Relaxed structures from a DFT study of the reaction (O)2Al(OiPr)* + H2O → (O)2Al(OH)* + iPrOH (co-reactant's ligand exchange; following O-H* + AlMe2(OiPr) → O-AlMe(OiPr)* + CH4 and then O-H* + O-AlMe(OiPr)* → (O)2Al(OiPr)* + CH4; the grafted Al is bonded to two O, one OH and one Si of the surface) on amorphous SiO2 with 4.1 OH per nm²

They can include metastable forms, forms that only their symmetry keeps from distorting, and reference structures, such as a clean host or a free molecule. Many lattices were held, and may come from another functional. Learned potentials proposed many of the starting structures, and made any amorphous part.

A slab (1 Al, 3 C, 19 H, 62 O and 29 Si atoms), relaxed in r2SCAN+rVV10 with the first 34 atoms held:
114
Lattice="12.0481 0 0 -0.1842 12.0409 0 0 0 27.5" pbc="T T F"
H 6.495 8.504 6
H 1.397 2.37 6.221
H 5.891 4.253 6.189
H 11.44 11.547 6.236
O 0.269 11.59 6.618
O 0.771 2.226 6.933
O 8.161 3.645 7.092
H 10.634 4.226 7.212
Si 6.606 3.958 7.436
Si 6.571 8.685 7.449
Si 0.771 0.764 7.654
O 7.192 10.182 7.744
H 2.94 4.14 7.884
Si 9.444 3.98 8.027
O 5.941 2.668 8.148
O 7.549 7.546 8.092
O 5.076 8.57 8.086
O 2.237 0.405 8.21
O 6.488 5.182 8.481
O 9.145 0.083 8.704
O 11.695 0.874 8.784
O 9.067 5.368 8.81
O 3.884 10.753 8.875
O 9.703 2.679 8.951
Si 7.654 6.183 8.968
Si 7.948 10.878 9
Si 3.326 0.06 9.346
Si 10.2 1.178 9.301
Si 4.285 9.267 9.312
O 8.806 9.659 9.647
O 2.968 8.441 9.835
O 6.863 11.426 10.101
O 5.329 9.28 10.562
O 2.308 11.819 10.685
Si 3.027 4.299 9.331
O 3.026 5.893 9.473
O 4.476 1.161 9.663
Si 5.371 2.511 9.669
O 4.394 3.746 9.995
O 1.815 3.595 10.15
O 7.302 6.465 10.515
Si 2.852 7.025 10.583
O 6.555 2.614 10.795
O 10.34 1.073 10.9
Si 9.186 9.471 11.218
O 1.406 6.795 11.283
O 11.738 3.261 11.528
O 10.661 10.025 11.489
O 4.13 7.041 11.596
Si 1.308 3.32 11.666
O 9.005 7.96 11.735
Si 7.091 11.485 11.708
O 9.067 3.157 11.838
Si 10.489 2.324 11.915
Si 4.966 8.41 11.926
O 7.977 0.845 12.047
Si 7.607 2.411 12.013
Si 7.653 7.084 11.961
Si 2.003 0.295 12.135
O 8.145 10.336 12.111
O 1.968 1.931 12.218
O 0.308 11.833 12.334
O 6.408 7.982 12.52
O 1.68 4.585 12.639
O 5.842 11.347 12.722
Si 1.156 6.134 12.752
Si 11.422 10.61 12.788
O 3.984 9.273 12.872
O 7.939 5.938 13.037
O 11.688 6.164 13.337
O 0.266 9.368 13.303
O 2.733 11.625 13.27
O 10.777 1.815 13.407
O 7.102 2.766 13.507
H 9.374 3.932 13.589
O 1.932 7.192 13.728
O 10.366 11.233 13.876
Si 3.363 10.294 13.969
H 7.828 10.115 14.212
Si 1.14 8.487 14.351
Si 5.951 11.311 14.382
Si 10.326 0.704 14.49
O 9.406 4.325 14.473
Si 8.549 5.724 14.528
O 8.792 1.042 14.847
Si 7.405 1.896 14.896
Si 11.238 6.548 14.888
O 9.651 6.89 14.855
O 2.269 9.51 14.89
O 7.153 10.347 14.86
O 4.548 10.751 14.947
O 6.246 0.767 14.951
H 4.23 3.35 15.006
H 1.839 3.824 15.405
H 2.774 5.333 15.394
O 0.053 7.855 15.379
H 11.141 4.537 15.741
O 7.421 5.677 15.65
O 11.302 0.907 15.766
C 2.609 4.396 15.929
O 11.6 5.366 15.932
C 3.895 3.605 16.027
O 7.295 2.864 16.144
H 2.962 1.676 16.323
H 11.421 0.177 16.377
Al 6.574 4.393 16.424
O 4.887 4.419 16.656
C 3.707 2.316 16.809
H 4.642 1.756 16.875
H 2.233 4.634 16.928
H 3.356 2.547 17.82
O 6.885 4.936 18.234
H 7.382 5.761 18.312
H 5.989 5.08 18.582

A slab (1 Al, 3 C, 19 H, 62 O and 29 Si atoms), relaxed in r2SCAN+rVV10 with the first 34 atoms held:
114
Lattice="12.0481 0 0 -0.1842 12.0409 0 0 0 27.5" pbc="T T F"
H 6.495 8.504 6
H 1.397 2.37 6.221
H 5.891 4.253 6.189
H 11.44 11.547 6.236
O 0.269 11.59 6.618
O 0.771 2.226 6.933
O 8.161 3.645 7.092
H 10.634 4.226 7.212
Si 6.606 3.958 7.436
Si 6.571 8.685 7.449
Si 0.771 0.764 7.654
O 7.192 10.182 7.744
H 2.94 4.14 7.884
Si 9.444 3.98 8.027
O 5.941 2.668 8.148
O 7.549 7.546 8.092
O 5.076 8.57 8.086
O 2.237 0.405 8.21
O 6.488 5.182 8.481
O 9.145 0.083 8.704
O 11.695 0.874 8.784
O 9.067 5.368 8.81
O 3.884 10.753 8.875
O 9.703 2.679 8.951
Si 7.654 6.183 8.968
Si 7.948 10.878 9
Si 3.326 0.06 9.346
Si 10.2 1.178 9.301
Si 4.285 9.267 9.312
O 8.806 9.659 9.647
O 2.968 8.441 9.835
O 6.863 11.426 10.101
O 5.329 9.28 10.562
O 2.308 11.819 10.685
Si 3.029 4.297 9.329
O 3.035 5.891 9.467
O 4.475 1.161 9.662
Si 5.371 2.51 9.668
O 4.394 3.743 9.997
O 1.815 3.59 10.142
O 7.308 6.459 10.519
Si 2.856 7.023 10.577
O 6.556 2.612 10.789
O 10.337 1.07 10.9
Si 9.18 9.469 11.222
O 1.401 6.794 11.258
O 11.733 3.256 11.516
O 10.652 10.027 11.501
O 4.128 7.039 11.595
Si 1.302 3.317 11.655
O 9.002 7.958 11.738
Si 7.087 11.486 11.708
O 9.064 3.155 11.836
Si 10.484 2.322 11.913
Si 4.968 8.407 11.925
Si 7.602 2.413 12.013
Si 7.654 7.076 11.97
Si 1.995 0.29 12.134
O 7.972 0.847 12.051
O 8.135 10.332 12.112
O 1.963 1.93 12.219
O 0.301 11.831 12.335
O 6.407 7.977 12.519
O 1.671 4.588 12.623
Si 1.142 6.138 12.724
O 5.833 11.351 12.717
Si 11.406 10.618 12.802
O 3.985 9.272 12.869
O 7.936 5.937 13.055
O 11.673 6.177 13.295
O 0.245 9.377 13.33
O 2.723 11.621 13.27
O 10.779 1.819 13.405
O 7.084 2.781 13.498
H 9.361 3.922 13.576
O 1.925 7.188 13.707
O 10.346 11.256 13.876
Si 3.358 10.288 13.967
H 7.821 10.132 14.226
Si 1.132 8.478 14.351
Si 5.94 11.329 14.378
Si 10.297 0.725 14.493
O 9.397 4.296 14.468
Si 8.541 5.699 14.549
O 8.762 1.064 14.842
O 6.214 0.792 14.933
Si 7.375 1.925 14.896
Si 11.248 6.516 14.867
O 9.666 6.85 14.87
O 2.272 9.492 14.885
O 7.149 10.384 14.869
O 4.539 10.759 14.944
H 4.575 3.332 15.013
H 2.07 3.612 15.135
H 2.909 5.172 15.152
O 0.064 7.816 15.377
C 2.747 4.248 15.708
H 11.173 4.485 15.662
O 7.429 5.646 15.674
O 11.264 0.938 15.776
O 11.669 5.295 15.846
C 4.044 3.522 15.951
H 3.31 1.53 16.188
O 7.239 2.864 16.156
H 11.057 0.472 16.588
Al 6.83 4.431 16.739
H 2.247 4.488 16.652
O 4.959 4.455 16.661
C 3.896 2.256 16.758
H 4.865 1.808 16.978
H 4.603 4.676 17.535
H 3.364 2.459 17.693
O 6.867 4.725 18.42
H 7.536 5.224 18.884

A slab (1 Al, 3 C, 19 H, 62 O and 29 Si atoms), relaxed in r2SCAN+rVV10 with the first 34 atoms held:
114
Lattice="12.0481 0 0 -0.1842 12.0409 0 0 0 27.5" pbc="T T F"
H 6.495 8.504 6
H 1.397 2.37 6.221
H 5.891 4.253 6.189
H 11.44 11.547 6.236
O 0.269 11.59 6.618
O 0.771 2.226 6.933
O 8.161 3.645 7.092
H 10.634 4.226 7.212
Si 6.606 3.958 7.436
Si 6.571 8.685 7.449
Si 0.771 0.764 7.654
O 7.192 10.182 7.744
H 2.94 4.14 7.884
Si 9.444 3.98 8.027
O 5.941 2.668 8.148
O 7.549 7.546 8.092
O 5.076 8.57 8.086
O 2.237 0.405 8.21
O 6.488 5.182 8.481
O 9.145 0.083 8.704
O 11.695 0.874 8.784
O 9.067 5.368 8.81
O 3.884 10.753 8.875
O 9.703 2.679 8.951
Si 7.654 6.183 8.968
Si 7.948 10.878 9
Si 3.326 0.06 9.346
Si 10.2 1.178 9.301
Si 4.285 9.267 9.312
O 8.806 9.659 9.647
O 2.968 8.441 9.835
O 6.863 11.426 10.101
O 5.329 9.28 10.562
O 2.308 11.819 10.685
Si 3.026 4.3 9.332
O 3.05 5.896 9.46
O 4.477 1.159 9.659
Si 5.367 2.508 9.659
O 4.389 3.738 10.004
O 1.811 3.613 10.159
O 7.307 6.462 10.517
Si 2.858 7.021 10.574
O 6.567 2.613 10.76
O 10.337 1.078 10.902
Si 9.19 9.479 11.221
O 1.405 6.777 11.253
O 10.655 10.051 11.509
O 11.743 3.254 11.55
O 4.134 7.031 11.594
Si 1.314 3.321 11.678
O 9.015 7.965 11.729
Si 7.083 11.48 11.709
O 9.063 3.154 11.84
Si 10.487 2.32 11.929
Si 4.973 8.405 11.925
Si 7.606 2.41 11.984
Si 7.672 7.079 11.962
Si 2.006 0.29 12.142
O 7.961 0.845 12.063
O 8.137 10.332 12.109
O 1.986 1.931 12.215
O 0.308 11.847 12.36
O 6.411 7.962 12.519
O 1.695 4.592 12.65
Si 1.143 6.142 12.731
O 5.829 11.33 12.71
Si 11.393 10.645 12.823
O 3.985 9.255 12.871
O 7.975 5.93 13.029
O 11.675 6.173 13.301
O 2.746 11.612 13.26
O 10.748 1.824 13.427
O 7.008 2.807 13.439
O 0.218 9.397 13.36
H 9.376 3.932 13.632
O 1.922 7.208 13.695
H 5.565 3.971 13.835
O 10.312 11.293 13.869
Si 3.368 10.281 13.97
H 7.86 10.167 14.239
H 4.456 4.997 14.373
Si 1.126 8.492 14.36
Si 5.942 11.327 14.373
Si 10.237 0.74 14.524
O 9.342 4.295 14.527
O 5.114 4.335 14.622
Si 8.539 5.733 14.555
O 6.176 0.804 14.889
O 8.717 1.181 14.861
Si 7.292 1.97 14.883
Si 11.261 6.516 14.88
O 9.679 6.858 14.873
O 2.275 9.497 14.883
O 7.186 10.435 14.872
O 4.561 10.724 14.942
O 0.077 7.811 15.387
O 7.364 5.759 15.612
H 11.161 4.494 15.689
O 11.683 5.29 15.846
H 4.169 6.803 15.76
O 11.147 0.79 15.854
O 7.044 2.99 16.06
Al 6.266 4.535 16.148
H 2.937 5.59 16.246
H 10.835 1.29 16.611
C 3.551 6.428 16.589
H 2.878 7.241 16.876
O 5.216 4.878 17.417
H 5.974 7.486 17.395
C 4.439 6.01 17.756
C 5.325 7.158 18.213
H 4.722 8.011 18.537
H 3.788 5.707 18.588
H 5.955 6.842 19.046

A slab (1 Al, 3 C, 19 H, 62 O and 29 Si atoms), relaxed in r2SCAN+rVV10 with the first 34 atoms held:
114
Lattice="12.0481 0 0 -0.1842 12.0409 0 0 0 27.5" pbc="T T F"
H 6.495 8.504 6
H 1.397 2.37 6.221
H 5.891 4.253 6.189
H 11.44 11.547 6.236
O 0.269 11.59 6.618
O 0.771 2.226 6.933
O 8.161 3.645 7.092
H 10.634 4.226 7.212
Si 6.606 3.958 7.436
Si 6.571 8.685 7.449
Si 0.771 0.764 7.654
O 7.192 10.182 7.744
H 2.94 4.14 7.884
Si 9.444 3.98 8.027
O 5.941 2.668 8.148
O 7.549 7.546 8.092
O 5.076 8.57 8.086
O 2.237 0.405 8.21
O 6.488 5.182 8.481
O 9.145 0.083 8.704
O 11.695 0.874 8.784
O 9.067 5.368 8.81
O 3.884 10.753 8.875
O 9.703 2.679 8.951
Si 7.654 6.183 8.968
Si 7.948 10.878 9
Si 3.326 0.06 9.346
Si 10.2 1.178 9.301
Si 4.285 9.267 9.312
O 8.806 9.659 9.647
O 2.968 8.441 9.835
O 6.863 11.426 10.101
O 5.329 9.28 10.562
O 2.308 11.819 10.685
Si 3.028 4.302 9.332
O 3.056 5.897 9.455
O 4.476 1.158 9.659
Si 5.366 2.507 9.657
O 4.39 3.736 10.006
O 1.814 3.618 10.165
O 7.308 6.46 10.518
Si 2.865 7.019 10.573
O 6.573 2.607 10.75
O 10.343 1.083 10.902
Si 9.189 9.477 11.222
O 1.416 6.764 11.256
O 10.651 10.052 11.517
O 11.747 3.259 11.556
O 4.141 7.032 11.589
Si 1.317 3.322 11.682
O 9.016 7.961 11.726
Si 7.085 11.481 11.709
O 9.065 3.157 11.839
Si 10.49 2.324 11.93
Si 4.976 8.404 11.926
Si 7.611 2.408 11.973
Si 7.67 7.079 11.963
Si 2.005 0.288 12.142
O 7.972 0.845 12.058
O 8.129 10.325 12.109
O 1.988 1.93 12.219
O 0.309 11.843 12.363
O 6.418 7.974 12.518
O 1.708 4.585 12.664
Si 1.159 6.139 12.739
O 5.828 11.347 12.71
Si 11.389 10.646 12.832
O 3.99 9.26 12.868
O 7.972 5.936 13.037
O 11.691 6.164 13.309
O 2.748 11.615 13.261
O 10.749 1.829 13.428
O 6.992 2.802 13.42
O 0.209 9.398 13.377
H 9.381 3.955 13.629
O 1.931 7.213 13.697
H 5.56 3.909 13.786
O 10.311 11.302 13.875
Si 3.371 10.282 13.969
H 7.789 10.088 14.215
Si 1.131 8.492 14.366
Si 5.941 11.348 14.372
Si 10.228 0.748 14.526
O 9.332 4.305 14.529
H 4.231 4.466 14.492
O 5.195 4.508 14.47
Si 8.542 5.753 14.561
O 6.164 0.822 14.899
O 8.711 1.206 14.859
Si 7.284 1.988 14.875
Si 11.265 6.517 14.882
O 9.688 6.878 14.856
O 2.278 9.502 14.884
O 7.214 10.498 14.869
O 4.563 10.734 14.938
O 0.093 7.798 15.397
O 7.393 5.786 15.642
H 11.09 4.502 15.669
O 11.131 0.805 15.862
O 11.64 5.276 15.85
O 7.019 3.026 16.031
H 2.694 4.654 16.003
Al 6.242 4.583 16.079
H 10.808 1.311 16.61
H 3.974 2.567 16.685
C 2.732 5.021 17.039
H 2.784 6.112 17.016
O 5.122 4.985 17.265
H 1.787 4.73 17.503
C 3.939 2.919 17.725
C 3.926 4.44 17.779
H 3.042 2.5 18.188
H 4.815 2.522 18.243
H 3.859 4.753 18.831

A slab (1 Al, 3 C, 19 H, 62 O and 29 Si atoms), relaxed in r2SCAN+rVV10 with the first 34 atoms held:
114
Lattice="12.0481 0 0 -0.1842 12.0409 0 0 0 27.5" pbc="T T F"
H 6.495 8.504 6
H 1.397 2.37 6.221
H 5.891 4.253 6.189
H 11.44 11.547 6.236
O 0.269 11.59 6.618
O 0.771 2.226 6.933
O 8.161 3.645 7.092
H 10.634 4.226 7.212
Si 6.606 3.958 7.436
Si 6.571 8.685 7.449
Si 0.771 0.764 7.654
O 7.192 10.182 7.744
H 2.94 4.14 7.884
Si 9.444 3.98 8.027
O 5.941 2.668 8.148
O 7.549 7.546 8.092
O 5.076 8.57 8.086
O 2.237 0.405 8.21
O 6.488 5.182 8.481
O 9.145 0.083 8.704
O 11.695 0.874 8.784
O 9.067 5.368 8.81
O 3.884 10.753 8.875
O 9.703 2.679 8.951
Si 7.654 6.183 8.968
Si 7.948 10.878 9
Si 3.326 0.06 9.346
Si 10.2 1.178 9.301
Si 4.285 9.267 9.312
O 8.806 9.659 9.647
O 2.968 8.441 9.835
O 6.863 11.426 10.101
O 5.329 9.28 10.562
O 2.308 11.819 10.685
Si 3.022 4.302 9.33
O 3.052 5.898 9.455
O 4.472 1.159 9.656
Si 5.359 2.508 9.654
O 4.383 3.739 10.002
O 1.806 3.62 10.156
O 7.315 6.454 10.52
Si 2.858 7.02 10.571
O 6.552 2.603 10.753
O 10.354 1.112 10.903
O 1.405 6.778 11.249
Si 9.181 9.479 11.223
O 11.735 3.301 11.549
O 10.64 10.063 11.511
O 4.132 7.028 11.594
Si 1.304 3.332 11.674
O 9.019 7.964 11.733
Si 7.085 11.49 11.708
O 9.038 3.176 11.77
Si 10.463 2.381 11.92
Si 4.984 8.395 11.923
O 7.977 0.849 12.048
Si 7.616 2.417 11.954
Si 7.689 7.058 11.968
Si 2 0.297 12.136
O 8.119 10.324 12.113
O 1.972 1.937 12.208
O 0.305 11.85 12.363
O 6.417 7.934 12.521
O 1.709 4.597 12.649
Si 1.148 6.143 12.727
O 5.831 11.361 12.717
Si 11.386 10.654 12.821
O 4.006 9.255 12.873
O 8.025 5.907 13.029
O 11.683 6.173 13.302
O 2.745 11.616 13.252
O 10.749 1.853 13.405
O 6.984 2.778 13.409
O 0.212 9.403 13.353
O 1.922 7.216 13.688
H 5.589 3.905 13.795
O 10.311 11.299 13.88
Si 3.368 10.284 13.958
H 7.829 10.159 14.219
H 4.457 4.93 14.301
Si 1.125 8.499 14.348
Si 5.932 11.335 14.377
Si 10.248 0.773 14.487
O 5.125 4.287 14.57
Si 8.542 5.727 14.57
O 9.327 4.281 14.678
O 8.708 1.155 14.823
Si 7.289 1.948 14.838
O 6.159 0.806 14.928
Si 11.278 6.52 14.879
O 9.694 6.847 14.864
O 2.273 9.505 14.873
O 7.18 10.445 14.871
O 4.551 10.732 14.941
H 8.97 3.761 15.414
O 0.075 7.83 15.382
O 7.318 5.794 15.58
H 11.297 4.479 15.679
O 11.169 0.994 15.798
H 4.25 6.811 15.789
O 11.743 5.316 15.852
O 7.142 3.029 15.994
Al 6.251 4.533 16.092
H 2.973 5.597 16.146
H 11.013 0.463 16.581
C 3.584 6.403 16.564
H 2.908 7.21 16.861
O 5.201 4.795 17.379
H 5.956 7.392 17.584
C 4.401 5.903 17.751
C 5.262 7.008 18.34
H 3.704 5.544 18.52
H 4.644 7.839 18.693
H 5.845 6.626 19.181

A slab (1 Al, 3 C, 19 H, 62 O and 29 Si atoms), relaxed in r2SCAN+rVV10 with the first 34 atoms held:
114
Lattice="12.0481 0 0 -0.1842 12.0409 0 0 0 27.5" pbc="T T F"
H 6.495 8.504 6
H 1.397 2.37 6.221
H 5.891 4.253 6.189
H 11.44 11.547 6.236
O 0.269 11.59 6.618
O 0.771 2.226 6.933
O 8.161 3.645 7.092
H 10.634 4.226 7.212
Si 6.606 3.958 7.436
Si 6.571 8.685 7.449
Si 0.771 0.764 7.654
O 7.192 10.182 7.744
H 2.94 4.14 7.884
Si 9.444 3.98 8.027
O 5.941 2.668 8.148
O 7.549 7.546 8.092
O 5.076 8.57 8.086
O 2.237 0.405 8.21
O 6.488 5.182 8.481
O 9.145 0.083 8.704
O 11.695 0.874 8.784
O 9.067 5.368 8.81
O 3.884 10.753 8.875
O 9.703 2.679 8.951
Si 7.654 6.183 8.968
Si 7.948 10.878 9
Si 3.326 0.06 9.346
Si 10.2 1.178 9.301
Si 4.285 9.267 9.312
O 8.806 9.659 9.647
O 2.968 8.441 9.835
O 6.863 11.426 10.101
O 5.329 9.28 10.562
O 2.308 11.819 10.685
Si 3.009 4.293 9.331
O 3.004 5.889 9.469
O 4.473 1.162 9.66
Si 5.364 2.516 9.669
O 4.378 3.745 9.992
O 1.795 3.588 10.149
O 7.301 6.464 10.516
Si 2.855 7.022 10.579
O 6.534 2.625 10.8
O 10.355 1.1 10.904
Si 9.197 9.48 11.215
O 1.418 6.795 11.302
O 10.682 10.009 11.483
O 11.732 3.284 11.583
O 4.141 7.032 11.582
Si 1.306 3.313 11.674
O 9.006 7.968 11.733
Si 7.1 11.493 11.707
O 9.04 3.176 11.794
Si 10.453 2.358 11.928
Si 7.652 7.099 11.95
Si 4.965 8.406 11.92
O 7.968 0.86 12.037
Si 7.6 2.431 12.013
Si 2.014 0.288 12.14
O 8.17 10.357 12.108
O 1.963 1.92 12.218
O 0.332 11.804 12.362
O 6.406 7.984 12.519
O 1.735 4.57 12.64
O 5.857 11.327 12.726
Si 1.21 6.114 12.766
Si 11.434 10.585 12.793
O 3.97 9.261 12.857
O 7.943 5.958 13.043
O 0.254 9.325 13.317
O 2.764 11.629 13.266
O 10.726 1.819 13.42
O 11.754 6.103 13.382
O 7.074 2.752 13.509
O 1.973 7.179 13.746
O 10.37 11.215 13.863
Si 3.372 10.288 13.961
H 7.938 10.253 14.328
Si 1.166 8.475 14.357
Si 5.955 11.289 14.384
Si 10.285 0.67 14.477
Si 8.526 5.836 14.532
O 8.74 0.982 14.808
H 10.127 4.168 14.789
O 9.165 4.291 14.756
O 9.718 6.913 14.783
O 6.193 0.752 14.949
Si 7.362 1.861 14.871
Si 11.291 6.532 14.906
O 2.277 9.514 14.885
O 7.153 10.332 14.881
O 4.566 10.697 14.947
O 0.114 7.819 15.41
O 7.48 5.75 15.732
O 11.202 0.74 15.809
O 11.519 5.249 15.86
O 7.318 2.771 16.176
H 11.047 1.457 16.429
Al 8.065 4.281 16.539
H 10.851 5.01 16.561
O 9.555 4.387 17.432
H 6.31 5.426 17.712
H 6.086 3.896 17.882
O 6.744 4.6 17.973
H 11.476 2.684 18.174
H 9.88 1.878 18.25
C 10.533 2.615 18.729
C 9.861 3.98 18.763
H 11.677 5.137 18.854
H 8.925 3.898 19.336
C 10.739 5.035 19.41
H 10.236 6.005 19.414
H 10.763 2.257 19.736
H 10.98 4.765 20.442

A slab (1 Al, 3 C, 17 H, 61 O and 29 Si atoms), relaxed in r2SCAN+rVV10 with the first 34 atoms held:
111
Lattice="12.0481 0 0 -0.1842 12.0409 0 0 0 27.5" pbc="T T F"
H 6.495 8.504 6
H 1.397 2.37 6.221
H 5.891 4.253 6.189
H 11.44 11.547 6.236
O 0.269 11.59 6.618
O 0.771 2.226 6.933
O 8.161 3.645 7.092
H 10.634 4.226 7.212
Si 6.606 3.958 7.436
Si 6.571 8.685 7.449
Si 0.771 0.764 7.654
O 7.192 10.182 7.744
H 2.94 4.14 7.884
Si 9.444 3.98 8.027
O 5.941 2.668 8.148
O 7.549 7.546 8.092
O 5.076 8.57 8.086
O 2.237 0.405 8.21
O 6.488 5.182 8.481
O 9.145 0.083 8.704
O 11.695 0.874 8.784
O 9.067 5.368 8.81
O 3.884 10.753 8.875
O 9.703 2.679 8.951
Si 7.654 6.183 8.968
Si 7.948 10.878 9
Si 3.326 0.06 9.346
Si 10.2 1.178 9.301
Si 4.285 9.267 9.312
O 8.806 9.659 9.647
O 2.968 8.441 9.835
O 6.863 11.426 10.101
O 5.329 9.28 10.562
O 2.308 11.819 10.685
Si 3.023 4.299 9.332
O 3.019 5.894 9.471
O 4.475 1.162 9.662
Si 5.367 2.513 9.666
O 4.393 3.748 9.995
O 1.815 3.594 10.154
O 7.306 6.463 10.517
Si 2.851 7.024 10.584
O 6.555 2.617 10.788
O 10.336 1.074 10.901
Si 9.193 9.475 11.217
O 1.407 6.795 11.288
O 11.739 3.256 11.534
O 10.667 10.029 11.493
O 4.135 7.035 11.589
Si 1.31 3.317 11.672
O 9.011 7.964 11.731
Si 7.09 11.48 11.708
O 9.064 3.156 11.841
Si 10.488 2.322 11.918
Si 4.967 8.405 11.924
Si 7.604 2.412 12.006
Si 7.659 7.09 11.958
Si 2.006 0.29 12.139
O 7.966 0.846 12.054
O 8.152 10.34 12.11
O 1.971 1.927 12.221
O 0.313 11.828 12.349
O 6.41 7.981 12.517
O 1.682 4.583 12.645
O 5.841 11.327 12.718
Si 1.158 6.133 12.758
Si 11.422 10.607 12.802
O 3.978 9.263 12.866
O 7.96 5.949 13.039
O 11.69 6.162 13.344
O 0.254 9.361 13.323
O 2.744 11.62 13.267
O 10.768 1.814 13.411
O 7.086 2.768 13.5
H 9.37 3.935 13.604
O 1.936 7.187 13.735
O 10.356 11.238 13.877
Si 3.363 10.284 13.968
H 7.854 10.127 14.225
Si 1.142 8.481 14.364
Si 5.951 11.29 14.378
Si 10.316 0.706 14.497
O 9.384 4.32 14.491
Si 8.567 5.742 14.532
O 6.226 0.754 14.933
O 8.779 1.045 14.855
Si 7.384 1.876 14.878
Si 11.259 6.536 14.906
O 9.672 6.885 14.879
O 2.27 9.508 14.89
O 7.168 10.353 14.862
O 4.554 10.725 14.945
H 2.456 4.674 15.359
O 0.069 7.842 15.397
H 4.061 2.79 15.605
O 7.399 5.706 15.625
O 11.287 0.923 15.772
H 11.172 4.513 15.75
O 11.634 5.342 15.927
O 7.222 2.874 16.107
Al 6.448 4.389 16.104
H 1.717 3.295 16.193
C 2.483 4.073 16.27
H 11.234 0.313 16.51
C 3.853 3.459 16.456
O 4.819 4.526 16.451
H 2.233 4.723 17.112
C 3.967 2.661 17.74
H 3.232 1.851 17.754
H 4.961 2.213 17.835
H 3.786 3.31 18.602

A slab (1 Al, 3 C, 17 H, 61 O and 29 Si atoms), relaxed in r2SCAN+rVV10 with the first 34 atoms held:
111
Lattice="12.0481 0 0 -0.1842 12.0409 0 0 0 27.5" pbc="T T F"
H 6.495 8.504 6
H 1.397 2.37 6.221
H 5.891 4.253 6.189
H 11.44 11.547 6.236
O 0.269 11.59 6.618
O 0.771 2.226 6.933
O 8.161 3.645 7.092
H 10.634 4.226 7.212
Si 6.606 3.958 7.436
Si 6.571 8.685 7.449
Si 0.771 0.764 7.654
O 7.192 10.182 7.744
H 2.94 4.14 7.884
Si 9.444 3.98 8.027
O 5.941 2.668 8.148
O 7.549 7.546 8.092
O 5.076 8.57 8.086
O 2.237 0.405 8.21
O 6.488 5.182 8.481
O 9.145 0.083 8.704
O 11.695 0.874 8.784
O 9.067 5.368 8.81
O 3.884 10.753 8.875
O 9.703 2.679 8.951
Si 7.654 6.183 8.968
Si 7.948 10.878 9
Si 3.326 0.06 9.346
Si 10.2 1.178 9.301
Si 4.285 9.267 9.312
O 8.806 9.659 9.647
O 2.968 8.441 9.835
O 6.863 11.426 10.101
O 5.329 9.28 10.562
O 2.308 11.819 10.685
Si 3.024 4.299 9.332
O 3.042 5.895 9.457
O 4.477 1.158 9.659
Si 5.367 2.51 9.663
O 4.389 3.739 9.998
O 1.81 3.609 10.158
O 7.307 6.466 10.516
Si 2.862 7.02 10.573
O 6.562 2.61 10.772
O 10.332 1.073 10.902
Si 9.192 9.481 11.22
O 1.413 6.779 11.263
O 10.66 10.045 11.508
O 11.74 3.246 11.55
O 4.14 7.032 11.585
Si 1.312 3.318 11.677
O 9.014 7.968 11.731
Si 7.084 11.483 11.708
O 9.061 3.156 11.837
Si 10.481 2.317 11.926
Si 4.972 8.402 11.924
Si 7.598 2.418 12.001
Si 7.667 7.088 11.956
Si 2.007 0.289 12.142
O 7.955 0.849 12.073
O 8.142 10.338 12.109
O 1.978 1.926 12.216
O 0.313 11.834 12.369
O 6.413 7.972 12.52
O 1.687 4.584 12.651
Si 1.164 6.137 12.74
O 5.83 11.325 12.711
Si 11.397 10.633 12.825
O 3.984 9.254 12.87
O 7.98 5.941 13.027
O 11.695 6.17 13.317
O 2.752 11.614 13.26
O 10.733 1.817 13.425
O 0.21 9.381 13.37
O 7.054 2.808 13.473
H 9.357 3.888 13.626
O 1.933 7.21 13.704
O 10.315 11.277 13.873
Si 3.369 10.281 13.967
H 7.847 10.15 14.214
Si 1.135 8.488 14.365
Si 5.944 11.316 14.371
Si 10.247 0.724 14.524
O 9.378 4.295 14.504
Si 8.582 5.731 14.52
O 6.185 0.789 14.901
O 8.732 1.159 14.896
Si 7.306 1.946 14.871
Si 11.282 6.515 14.888
O 9.698 6.863 14.869
O 2.273 9.506 14.886
O 7.189 10.421 14.864
O 4.562 10.717 14.944
H 4.474 6.841 15.276
O 0.098 7.803 15.409
H 11.147 4.486 15.642
O 7.424 5.735 15.615
O 11.178 0.767 15.842
H 2.655 5.159 15.833
O 11.654 5.279 15.863
O 7.071 2.941 16.093
Al 6.455 4.511 16.272
C 4.546 7.106 16.338
H 5.569 7.425 16.549
H 3.883 7.957 16.515
H 10.932 1.356 16.558
C 2.724 5.464 16.882
O 5.016 4.814 17.045
H 2.002 6.267 17.05
C 4.131 5.927 17.2
H 2.442 4.613 17.504
H 4.184 6.221 18.258
